DFT results

* CCl3F3Si (C2/m): HSE06+D3 shortest distance from F to its first shell of neighbours 1.348 Å, longest distance from F to its first shell of neighbours 1.352 Å
* tetragonal AgTaHf (P4/nmm, no. 129): PBEsol bulk modulus 151 GPa
* tetragonal Ag₄Mg₂Sr (I4/mmm, no. 139), +2% uniaxial strain parallel to [110]: PBEsol (remark: doubtful) density of states within about 0.2 eV of the Fermi level 0.339 states/eV per atom
* HfZrI4Cl2 (C2), +2% biaxial strain in the (001) plane: rev-vdW-DF2 energy relative to the unstrained cell 1.427 meV/atom, mean in-plane stress, positive in tension 0.384 GPa
* orthorhombic ordered ZnS₀.₂₅Se₀.₇₅ (Pmm2, no. 25): MACE-MPA-0 (machine-learned potential) volume 23 Å³/atom
* tetragonal Sn₂InNi₄Sb (I4/mmm, no. 139): r2SCAN volume 18 Å³/atom
* orthorhombic Cd₆Se₄TeS (C222, no. 21): HSE06 calculated band gap 1.5 eV
* TlSe-type In₀.₅Ga₀.₅Se, I4cm starting geometry: MACE-MPA-0 (machine-learned potential) volume 28 Å³/atom
* tetragonal Al₃Mo₂ (I4/mmm, no. 139), pressure: 1.5 GPa: PBEsol volume 15 Å³/atom
* tetragonal ordered Cs₀.₂₅K₀.₂₅Na₀.₅ZnP (I4mm, no. 107): N12 volume 22 Å³/atom
* monoclinic C₁₃H₁₀N₄Te₅ (C2, no. 5), biaxially strained by -1.5% in the (010) plane: LDA calculated smallest direct gap 1.203 eV
* tetragonal Co₂RuMgC (P4/mmm, no. 123), biaxially strained by +3% in the (001) plane: LDA volume 11 Å³/atom